Calculated properties

SiB3O6 (C2) by GGA-PBE → magnetic moment 0.00 μB/atom
rhombohedral MgCrF6 (R-3, no. 148) by r²SCAN → density 3.29 g/cm³, energy above competing phases -47 meV/atom, cohesive energy 4.48 eV/atom